First-principles data

- MgMn2Rh2P4 in P21/m: r2SCAN+rVV10 largest atomic moment 2.89 μB, magnetisation 0.00 T, size of the spin polarisation at Fermi level 0.00 %, lead of parallel spins over the best other order -92 meV per magnetic atom